Simulation summary

| Crystal | Space group | System | Theory | Remark | Total spin magnetic moment of the cell [Bohr magnetons] | Highest spin magnetic moment among all atomic sites [Bohr magnetons] |
|---|---|---|---|---|---|---|
| Ca2NH (calcium nitride hydride) | Fd-3m | neutral point defect V_N, 32-atom simulation cell | DFT-LDA | doubtful | 0.106 | 0.002 |
| Mn2CoAl | F-43m | point defect In_Co, 1 of 8 replaced | r2SCAN meta-GGA | doubtful: the moment doesn't fit the electron count, so bands are partly filled on this k-mesh | 61.33 | 3.842 |
| cubic aluminum nitride | F-43m | point defect Hf_Al, with 6.25% hafnium | r2SCAN meta-GGA | doubtful | 0.219 | 0.013 |
| Ba2RuO2Se2 | C2/m | point defect As_Se, with 12.5% arsenic | optPBE-vdW | - | 7.001 | 1.389 |
| Si5C3 | I-42m | neutral point defect V_C (site 1 of 2), 40-atom simulation cell | r2SCAN+D3(BJ) | - | 2 | 0.093 |
| SrGeBr4 | C2 | point defect Li_Ge, 1 of 6 replaced | rVV10 | - | 0.982 | 0.164 |
| PdCuF6 | R-3 | point defect Au_Cu, 1 of 4 replaced | HSE06 hybrid DFT | - | 1.952 | 0.855 |
| chalcopyrite silver indium selenide | I-42d | point defect Re_Ag, 1 of 10 replaced | TASK | doubtful: the moment doesn't fit the electron count, so bands are partly filled on this k-mesh | 1.75 | 0.990 |
| LiN3 (lithium azide) | R-3m | point defect C_N (1-fold site), 1 of 24 replaced | rSCAN | - | 1 | 0.394 |
| pyrochlore lanthanum zirconate | - | point defect Ti_La, 1 of 8 replaced | DFT (PBEsol) | - | 1 | 0.534 |
| Cd3SeTe2 | Cc | point defect Sb_Se, 1 of 6 replaced | DSH | doubtful | 0.500 | 0.130 |
| MgSc2MoO6 | R3 | neutral point defect Sc_i, 40-atom simulation cell | DFT (PBEsol) | - | 9 | 1.364 |
| Pt7Ag2 | P-31m | point defect Ni_Pt (next to 6 Ag and 6 Pt), 1 of 21 replaced | DFT (PBEsol) | doubtful | 0.932 | 0.603 |
| monoclinic lanthanum tantalate | - | point defect Eu_La, 1 of 4 replaced | DFT (PBEsol) | - | 6 | 5.949 |
| CsCoC4O4 | I-4 | neutral point defect V_C, 40-atom simulation cell | r2SCAN meta-GGA | - | 2 | 1.324 |
| BiSF | Pnma | neutral point defect F_i, 24-atom simulation cell | TASK | - | 1 | 0.402 |
| ZnVO3 | Cmcm | point defect N_O (4-fold site), 1 of 18 replaced | r2SCAN meta-GGA | - | 5 | 0.792 |
| Sr2CoReO6 | P2_1/c | neutral point defect V_Re, 40-atom simulation cell | WC | not the ground state | 11.07 | 2.640 |
| KFeFCl2 | P4/mmm | point defect O_F, 1 of 6 replaced | r2SCAN+rVV10 | doubtful | 0.000 | 3.442 |
| BaCrO4 (barium chromate) | I4_1/amd | point defect Cs_Ba, 1 of 6 replaced | LDA+U | doubtful | 0.356 | 0.038 |
| MgCd3Zn2O6 | Pm | point defect Fe_Zn (site 1 of 2), 1 of 4 replaced | WC | doubtful: the moment doesn't fit the electron count, so bands are partly filled on this k-mesh | 4.794 | 3.832 |
| In5GaP2As4 | P3m1 | neutral point defect In_P (next to 4 In), 36-atom simulation cell | MS-PBEl | doubtful: the moment doesn't fit the electron count, so bands are partly filled on this k-mesh | 1.547 | 0.216 |
| GaAlSe3 | - | point defect Ge_Ga in a sheet, 1 of 6 replaced | r2SCAN meta-GGA | - | 1 | 0.210 |
| reidite (ZrSiO4) | I41/a | Ir substituting for Si, 12.5% Ir | r2SCAN meta-GGA | - | 0.999 | 0.645 |
| In8Te2Se3S3 | Pm | neutral point defect H_i, 32-atom simulation cell | r2SCAN+D3(BJ) | - | 0.928 | 0.139 |
| Fe2RhAu | P4/mmm | neutral point defect Fe_Rh, 32-atom simulation cell | r2SCAN meta-GGA | doubtful: the cells may differ in a second way, such as a distortion that only some of them made, so their differences needn't come from the stated change | 59.98 | 3.293 |
| MnRh2S4 | I4_1/amd | point defect Cu_Mn, 1 of 4 replaced | r2SCAN meta-GGA | - | 4 | 4.171 |
| rock-salt GaN | Fm-3m | Ag substituting for Ga, 1 in 16 | MN12-SX | - | 2 | 0.594 |
| CuGaSiO4 | I212121 | Sb substituting for Si, 1 in 4 | r2SCAN+D3(BJ) | - | 1 | 0.409 |
| Rb4KH5 | R-3m | point defect Ba_Rb (site 2 of 2), 1 of 12 replaced | r2SCAN meta-GGA | doubtful | 0.333 | 0.032 |
| ScMnRh6 | Pmmm | neutral point defect V_Sc, 32-atom simulation cell | HSE06 hybrid DFT | - | 0.009 | 4.257 |
| K2NaMnCl6 | I4/m | neutral point defect K_i, 30-atom simulation cell | DFT (PBEsol) | - | 13 | 4.037 |